Computed values

Cu(100)/SrZnF4(001) interface by r2SCAN+rVV10 -> minimum interfacial distance 2.04 angstrom, potential step due to the interface dipole 0.0912 eV
cubic TaN(100)/InSb(100) interface by r2SCAN+rVV10 -> minimum interfacial distance 2.92 angstrom, potential step due to the interface dipole -1.09 eV